compound; symmetry; functional; magnetic moment [μB/atom]
SmAuO3; Pm-3m, cubic; PBEsol+SOC; 1.1